Calculated properties

Task: estimate the r2SCAN + SOC result for SrVO₂(PO₄) [#14].
Answer: spin-orbit-induced spin splitting in the valence band 0.00 meV, valence-band spin-splitting constant 0.00 eV Å, conduction band spin-splitting energy 0.00 meV and CB spin-splitting coefficient α 0.00 eV Å

Q: What does r2SCAN + SOC give for CrSi2 [Fddd]?
A: The spin-orbit-induced spin splitting in the valence band is 0.00 meV, the valence-band spin-splitting constant is 0.00 eV Å, the conduction band spin-splitting energy is 0.00 meV and the CB spin-splitting coefficient α is 0.00 eV Å.

Task: estimate the r2SCAN + SOC result for NaZr2V3O12 [R-3c].
Answer: spin-orbit-induced spin splitting in the valence band 0.00 meV, valence-band spin-splitting constant 0.00 eV Å, conduction band spin-splitting energy 0.00 meV and CB spin-splitting coefficient α 0.00 eV Å

Q: What does r2SCAN + SOC give for Na₂UF₈ [#139]?
A: The spin-orbit-induced spin splitting in the valence band is 0.00 meV, the valence-band spin-splitting constant is 0.00 eV Å, the conduction band spin-splitting energy is 0.00 meV and the CB spin-splitting coefficient α is 0.00 eV Å.

Task: estimate the r2SCAN + SOC result for C₆H₈CuIN₂ [#14].
Answer: spin-orbit-induced spin splitting in the valence band 0.00 meV, valence-band spin-splitting constant 0.00 eV Å, conduction band spin-splitting energy 0.00 meV and CB spin-splitting coefficient α 0.00 eV Å

Task: estimate the r2SCAN + SOC result for CaHfGe₂O₇ [#5].
Answer: spin-orbit-induced spin splitting in the valence band 0.00 meV and conduction band spin-splitting energy 0.00 meV

Task: estimate the r2SCAN + SOC result for Ac₂H₂TeSe [#164].
Answer: spin-orbit-induced spin splitting in the valence band 0.00 meV, valence-band spin-splitting constant 0.00 eV Å, conduction band spin-splitting energy 0.00 meV and CB spin-splitting coefficient α 0.00 eV Å

Q: What does r2SCAN + SOC give for PdGeTeS₂ [#12]?
A: The spin-orbit-induced spin splitting in the valence band is 0.00 meV, the valence-band spin-splitting constant is 0.00 eV Å, the conduction band spin-splitting energy is 0.00 meV and the CB spin-splitting coefficient α is 0.00 eV Å.